Computed values

Compound  Symmetry  Case  Method  Remark  Result
orthorhombic Pd₃Sb₂  Ibam, orthorhombic  -  r2SCAN  -  atomic volume 19.1 Å³ per atom
Fe6ZrGe4  R-3m  (0001) surface, 13.1 Å film  SOGGA  not the ground state  work function φ 4.98 eV
tetragonal FeCoPt  I4mm, tetragonal  -  MS0  -  average DOS within approximately ±0.2 eV of the Fermi level 0.560 states/eV per atom; average electron speed at the Fermi level 5.062 10⁵ m/s; spin polarization near the Fermi level -44.85 %; largest on-site spin moment 3.006 μB
Pt5Al  C2/m  -  SevenNet-l3i5 (machine-learned potential)  -  heat of formation -0.43 eV/atom
monoclinic Rh₅Pt₇  C2/m, monoclinic  substitutional Ir on the Pt site (next to 6 Pt and 6 Rh), 1 out of 21  HSE06  -  average DOS within approximately ±0.4 eV of the Fermi level 1.106 states/eV per atom
tetragonal ordered Hf₃In₀.₅Al₀.₅  P4/mmm, tetragonal  neutral vacant Hf site (next to 8 Hf and 4 In), supercell size: 32 atoms  r²SCAN+SOC  -  average DOS within approximately ±0.4 eV of the Fermi level 0.873 states/eV per atom
tetragonal ordered Ba₂.₅Sr₀.₅Mg₂  P4/mmm, tetragonal  substitutional Li on the Mg site (site 1 of 2), 1 out of 16  vdW-DF3-opt1  doubtful: it includes the strain energy of another functional's geometry  substitutional energy 0.27 eV
ScBi3S6  P21/m  neutral Bi-on-Sc antisite, 40-atom cell  HISS  -  theoretical largest E_g near the Fermi energy 1.827 eV; theoretical ε(lowest unoccupied) − ε(highest occupied) 1.827 eV
monoclinic RbK₂Tl₃I₆  C2/m, monoclinic  -  r2SCAN  -  heat of formation -1.35 eV/atom
AgBC4N4  P-43m  Zn substituting for Ag, 25% Zn  r²SCAN+rVV10  -  net spin magnetisation per cell 1 μB; largest on-site spin moment 0.032 μB
tetragonal WPd₈ (100) surface  I4/mmm, tetragonal  t_film = 8.2 Å  SG4  doubtful: it includes the strain energy of another functional's geometry  surface energy per unit area 2.15 J m-2
orthorhombic V₃BC  Cmcm, orthorhombic  -  PBEsol  -  heat of formation -0.66 eV/atom
monoclinic ScHf₂Zn₉  C2/m, monoclinic  substitutional Ga on the Zn site (site 2 of 3), 1 out of 27  N12  -  average DOS within approximately ±0.4 eV of the Fermi level 0.638 states/eV per atom
trigonal La₆In₂Al  P31m, trigonal  neutral Al-on-In antisite defect, 27-atom host supercell, chemical potentials taken from the elemental phases  PET-OMAD-S (machine-learned potential)  doubtful: it relaxed to a cell whose proportions differ from the given one's by over 8%  defect formation energy 0.36 eV
Y2Ti2O5S2  I4/mmm  (101) surface, 3.7 Å film  HSE06  -  E_vac − E_CBM 3.80 eV
MgLa3AlS7  P63  Se substituting for S (site 3 of 3), 1 in 14  PBEsol  -  substitutional energy 0.47 eV